DFT results

Crystal	Space group	System	Theory	Remark	VBM depth below vacuum [eV]
V2CdBr6	C2/m	sheet, 2 layers	rVV10	not the ground state	4.87